{"compound": "Mg4La2Zn3Hg", "space_group": "#38", "method": "DFT (PBEsol)", "remark": "doubtful: the cell and its end members may not have kept one structure", "mixing energy relative to Mg2LaZn2 and Mg2LaHg2 in the I4/mmm structure [meV/atom]": -0.675}